Simulation summary

Compound	System	Theory	Si(central)–Si(leaving) bond length [Å]	new Si–F bond length [Å]	Angle subtended at the central atom by the added group and the leaving group [deg]
first intermediate in the aqueous cleavage of the Si-Si bond of Si(OSiH3)2(SiH3)-SiH3 (a cluster model of silicon under its native oxide) by HF2⁻	3 further explicit waters, etchant at 1 mol/L, associative path; at this point: adduct	B3LYP-D4/C-PCM	2.360	1.857	88